Computed values

Zn₃SnSe₄ (space group I4̄2m) | DSH | theoretical band gap: 1.38 eV
Cu₂Sn₃ (space group R3̄c) | HSE06 hybrid DFT | theoretical band gap: 0.00 eV
LaRhGe2 (space group Cmcm), (001) surface, 4.3 Å film | HSE06 hybrid DFT | theoretical band gap: 0.00 eV
In₂Te₅ (space group C2/m) | HSE06+D3 | theoretical band gap: 1.21 eV
SrCd₂Ge₂ (space group I4/mmm) | HSE06 hybrid DFT | theoretical band gap: 0.00 eV
LaTa2Ru3 (space group P4/mmm), (110) surface, 6.6 Å film | HSEsol+SOC | theoretical band gap: 0.00 eV
Ti₄NbGe₃ (space group I4/mcm), (101) surface plane, thickness t = 6.8 Å | HSE06 hybrid DFT | theoretical band gap: 0.00 eV
Mg4ZnGa (space group P4/mmm), (110) surface, 6.9 Å film | HSE06 hybrid DFT | theoretical band gap: 0.00 eV
InAl₂PSb₂ (space group P3m1), (112̄0) surface plane, thickness t = 6.4 Å | HSE06 hybrid DFT | theoretical band gap: 0.79 eV
SnGeS2Se2 (space group P21/m), sheet, 2 layers | HISS | theoretical band gap: 1.36 eV
Mo₃S₅Te (space group Cm), 2D slab, 1L | r²SCAN-L | theoretical band gap: 1.67 eV
MgHg₂SeTe₂ (space group Cm) | DFT (PBEsol) (remark: doubtful: the gap is so narrow that the bands may be crossed or inverted) | theoretical band gap: 0.04 eV
Hf3Zr2Mn (space group Cmmm), (100) surface, 7.3 Å film | DFT-LDA | theoretical band gap: 0.00 eV
NiAu6Cu5 (space group Immm) | HSE06 hybrid DFT | theoretical band gap: 0.00 eV
Rh₄NiSi₂ (space group R3̄m), (0001) surface plane, thickness t = 13.1 Å | HSE06 hybrid DFT | theoretical band gap: 0.00 eV
V₆Pd₃NiAg₂ (space group C2/m) | HSE06 hybrid DFT | theoretical band gap: 0.00 eV